scalar-relativistic ωB97M-V gives a free pair of neutral nickel and krypton atoms (lowest electronic state found, relative to the separate atoms) (remark: not checked against measurements) an interaction energy at a separation of 2 Å of 1.288 eV, an interaction energy at a separation of 2.2 Å of 0.583 eV, an interaction energy at a separation of 2.4 Å of 0.271 eV, an interaction energy at a separation of 2.6 Å of 0.142 eV and an interaction energy at a separation of 2.8 Å of 0.085 eV.
DFT-PBEsol gives HfO2:(Y,Ta) in the polar Pca2₁ phase, on 12.5% and 12.5% of cation sites respectively (stress-free, one quasi-random Hf24Y4Ta4O64 cell, uniform polarization reversal with oxygen crossing the cation planes, through Pbcm) (remark: not checked against measurements) a polarization switching barrier of 151.0 meV per formula unit, an end-point energy difference of the switching path (final minus initial) at fixed dopant arrangement of 0.3 meV per formula unit and a spontaneous polarization Ps (half the switched charge along c) of 67.8 μC cm⁻².